First-principles data

* Rh<sub>7</sub>Ir<sub>2</sub> (P-31m, No. 162): DFT-r2SCAN Re(ε) at 633 nm -37, imaginary part of the relative permittivity at 633 nm 37
* La<sub>2</sub>B<sub>3</sub>Br (P-6m2, No. 187): DFT-r2SCAN ⟨ε<sub>2</sub>^inter⟩ (800–2500 nm) 17